According to r²SCAN, LaMnNiGe2 (I-4m2) has a spin wave stiffness of 425 meV Å² and an exchange stiffness of 7.6 pJ/m.

According to r2SCAN+U, CaEuAsCl (R3m) has a spin wave stiffness of 0.63 meV Å².

At the r²SCAN level, Ni5Ru (Cmmm) shows a spin wave stiffness of 989 meV Å² and an exchange stiffness of 34 pJ/m.

According to r²SCAN, yttrium scandium tin nitride (Y₂Sc₂Sn₂N) (#139) has a spin wave stiffness of 1500 meV Å² and an exchange stiffness of 3.7 pJ/m.

At the r²SCAN level, ScCo4Ge2 (P42/mnm) shows a spin wave stiffness of 617 meV Å² and an exchange stiffness of 17 pJ/m.

According to r²SCAN, RaLaCo2O5 (C2/m) has a spin wave stiffness of 438 meV Å² and an exchange stiffness of 1.4 pJ/m.

At the r²SCAN level, MnAl2AsO8 (Cmmm) shows a spin wave stiffness of 107 meV Å² and an exchange stiffness of 0.92 pJ/m.

According to r²SCAN, BaPtTaO6 (P312) has a spin wave stiffness of 118 meV Å² and an exchange stiffness of 0.33 pJ/m.

At the r²SCAN level, Ra2MgPaO6 (Fm-3m) shows a spin wave stiffness of 804 meV Å² and an exchange stiffness of 2.1 pJ/m.

According to r²SCAN, intermetallic MgTiCuIn (#99) has a spin wave stiffness of 352 meV Å² and an exchange stiffness of 2.0 pJ/m.

According to r²SCAN, barium magnesium niobium oxide (Ba₂MgNbO₆) (#225) has a spin wave stiffness of 672 meV Å² and an exchange stiffness of 2.0 pJ/m.

At the r²SCAN level, VRuGe (P-3m1) shows a spin wave stiffness of 2700 meV Å² and an exchange stiffness of 14 pJ/m.

According to r²SCAN, NiIr3 (Cmmm) has a spin wave stiffness of 543 meV Å² and an exchange stiffness of 8.6 pJ/m.

At the r²SCAN level, intermetallic Nb₄MnRu₅ (#12) shows a spin wave stiffness of 512 meV Å² and an exchange stiffness of 3.7 pJ/m.

According to r²SCAN, strontium yttrium rhodium oxide (Sr₂YRhO₆) (#225) has a spin wave stiffness of 322 meV Å² and an exchange stiffness of 1.9 pJ/m.

According to r²SCAN, yttrium molybdenum chromium carbide (Y₂MoCrC₃) (#8) has a spin wave stiffness of 453 meV Å² and an exchange stiffness of 1.7 pJ/m.